First-principles data

Compound  System  Functional  Remark  Result
bare GaAs (110) substrate  W atom (in F5W; bonded to 5 F, and to As of the surface) of the adsorbed product of the step WF6 → WF5* + F*, 0.74 nm⁻² coverage  r2SCAN+rVV10  the product may have lower forms  shortest W–F bond 1.83 Å; length of the longest tungsten–fluorine bond 1.91 Å; distance from adsorbate W to the bonded surface As atom 2.52 Å; height above the topmost non-hydrogen atom of the adsorbate-free surface 1.7 Å
hydroxylated MgO(111) (13.1 bridging OH/nm²)  W atom (in F5W; bonded to 5 F, and to O of the surface) of reacted WF6 (split into F5OW (with O from the slab, with no bond to the surface) and F (on Mg)), 1.09 nm⁻² coverage  r2SCAN+rVV10  other products may be lower  shortest W–F bond 1.85 Å; length of the longest tungsten–fluorine bond 1.93 Å; distance from adsorbate W to the bonded surface O atom 1.73 Å; height above the topmost non-hydrogen atom of the adsorbate-free surface 3.2 Å